Simulation summary

Sc2S2Se (Immm), (1 0 0) surface plane, 11.1 Å film by HSE12s → ionization potential 5.66 eV